Simulation summary

Within GGA-PBE, CoGe2Ni (Pmc21, no. 26) ((100) plane strained biaxially by -1.5%) is found to have a density of states within about 0.2 eV of the Fermi level of 0.344 states/eV per atom, an energy relative to the unstrained cell of 2.287 meV/atom and a mean in-plane stress, positive in tension of -2.115 GPa.
Within LDA, BiMnO3 (P4mm) (remark: doubtful) is found to have a density of states within about 0.2 eV of the Fermi level of 0.153 states/eV per atom.
In experiments on Ag (fcc, Fm-3m) at ambient pressure, the melting point is 960.5 °C (in vacuum or in graphite crucible). Within GGA-PBEsol, 3C-silver (external pressure of 4 GPa) is found to have a density of states within about 0.2 eV of the Fermi level of 0.257 states/eV per atom, a mean Fermi velocity of 14.36 10⁵ m/s and a melting point of 1411 K.
Mg2MoN2F (P-6m2) was studied in revPBE, where its density of states within about 0.2 eV of the Fermi level equals 0.413 states/eV per atom.